Calculated properties

LaYV2O8 (1 1 0) (space group No. 119), terminated by 2 O over YV, from the bulk band edges by DFT-HSE06 → ionization potential 8.98 eV
InNbF6 (1 1 0) (space group No. 225), terminated by 2 F over InNbF2, from the bulk band edges by DFT-r2SCAN → ionization potential 7.47 eV
KPdPS4 (space group P42/mnm), (112) surface, ending in half a plane of P over S, from the bulk band edges by DFT-HSE06 → ionization potential 6.16 eV
tetragonal CsPb2Cl5 (1 0 2), terminated by Pb over 2 Cl, from the bulk band edges by DFT-HSE06 → ionization potential 6.98 eV
Mg6Se5S (1 0 -1) (space group No. 12), terminated by Mg6Se5S over Mg6Se5S, from the bulk band edges by DFT-r2SCAN → ionization potential 5.30 eV
ZrS3 (space group P21/m), (101) surface, ending in S over ZrS, S and S, from the bulk band edges by r²SCAN+rVV10 → ionization potential 6.00 eV
CaScO(AsO4) (space group No. 15), (1 0 0)-oriented surface, terminated by O over O and CaScOAs, from the bulk band edges by DFT-HSE06 → ionization potential 7.53 eV
Ba2Hf3O8 (1 1 0) (space group No. 12), terminated by O over O and Ba, from the bulk band edges by DFT-HSE06 → ionization potential 6.20 eV
SrSmCuS3 (0 0 1) (space group No. 62), terminated by a half layer of Sr over S, from the bulk band edges by DFT-HSE06 (remark: 4f levels left out) → ionization potential 3.08 eV
PdU2S4 (0 1 1) (space group No. 43), terminated by S over Pd, from the bulk band edges by DFT-r2SCAN → ionization potential 5.00 eV
Cu2GaAlSe2S2 (space group C2), (001) surface, ending in CuAlS2 over CuGaSe2, from the bulk band edges by DFT-HSE06 → ionization potential 6.05 eV
Ba4Hf3O10 (1 0 0) (space group No. 139), terminated by Ba4Hf3O10 over Ba4Hf3O10, from the bulk band edges by DFT-r2SCAN → ionization potential 4.71 eV
BaMnSbF (1 0 0) (space group No. 129), terminated by BaMnSbF over BaMnSbF, from the bulk band edges by DFT-HSE06 → ionization potential 3.83 eV
Al4Sb3As (space group P-43m), (210) surface, ending in Al over 2 Sb, from the bulk band edges by DFT-HSE06 → ionization potential 5.11 eV
Ag2SiS3 (space group P21/c), (010) surface, ending in Ag over S, half a plane of S, S, Si and Ag, from the bulk band edges by DFT-r2SCAN → ionization potential 5.89 eV
TiO(SO4) (space group No. 15), (0 2 1)-oriented surface, terminated by a half layer of O over S, 2 O (out of O2S), a half layer of O, O, Ti (out of TiO) and TiO2, from the bulk band edges by DFT-r2SCAN → ionization potential 9.23 eV
CaWO4 (1 0 1) (space group No. 141), terminated by Ca over 2 O, from the bulk band edges by DFT-HSE06 → ionization potential 7.45 eV
GdB3O6 (1 1 -1) (space group No. 15), terminated by B (out of BO) over a half layer of O, B, O (out of BO) and O, from the bulk band edges by DFT-HSE06 → ionization potential 8.12 eV
Rb3MnH5 (1 0 0) (space group No. 140), terminated by Rb over 2 H, from the bulk band edges by DFT-HSE06 → ionization potential 2.71 eV
CeB2O4Cl (0 1 0) (space group No. 2), terminated by Cl over Ce, O and O, from the bulk band edges by DFT-HSE06 → ionization potential 7.03 eV
AlWO4 (2 0 -1) (space group No. 12), terminated by O over O and Al, from the bulk band edges by r²SCAN+U → ionization potential 7.44 eV
Cu3PO4 (space group P-3m1), (10-12) surface, ending in 2 O (out of Cu2O2) over Cu, P, half a plane of O, 2 Cu (out of Cu2O2) and O, from the bulk band edges by DFT-HSE06 → ionization potential 6.45 eV
MgFe2O4 (0 1 1) (space group No. 74), terminated by a half layer of Mg over Fe, from the bulk band edges by r²SCAN+U → ionization potential 4.25 eV
CuNbO3 (0 0 1) (space group No. 12), terminated by a half layer of Cu over O, from the bulk band edges by DFT-HSE06 → ionization potential 6.43 eV